First-principles data

We ran DFT-r2SCAN on ErBi2O4I (P4/mmm) (at 600 K) and found that its median free path (heat carriers) is 6.8 nm, its median speed (heat carriers) is 1.9 km/s and its median lifetime (heat carriers) is 4.0 ps.